First-principles data

r2SCAN+rVV10 predicts that bis(ethylcyclopentadienyl)ruthenium adsorbed on a full inhibitor layer of 1,3-dimethylimidazol-2-ylidene (bound by IMe → C5H7N2* + ½ H2; 3.8 per nm²), less one molecule per cell, on bare Ru(0001) (1.57 nm² cell) has an interatomic distance of the closest molecule–inhibitor hydrogen–hydrogen pair of 2.17 angstrom, a precursor Ru height above the top non-hydrogen atom of the undisturbed layer of 2.1 angstrom and a net QTAIM (Bader) charge of the adsorbed species of -0.04 e.